At the rev-vdW-DF2//r2SCAN+rVV10 level, the reaction O-[C3H9Si]* + Mo(NtBu)2(NMe2)2 → O-Mo(NtBu)2(NMe2)* + [C3H9Si]NMe2 (Mo(NtBu)2(NMe2)2 = bis(tert-butylimido)bis(dimethylamido)molybdenum) at a full inhibitor layer of (dimethylamino)trimethylsilane (bound by SiMe3(NMe2) + H* → SiC3H9* + C2H7N; 2.8 per nm²), less one molecule per cell, on amorphous SiO2 with 4.1 OH per nm² (1.45 nm² cell) (remark: not checked against measurements; an unconfirmed saddle; one patch of a glass that a learned potential made; the slab has a lower form) shows a transition-state energy referenced to the reactants at infinite separation of 1.61 eV and an activation barrier relative to the adsorbed state of 2.26 eV.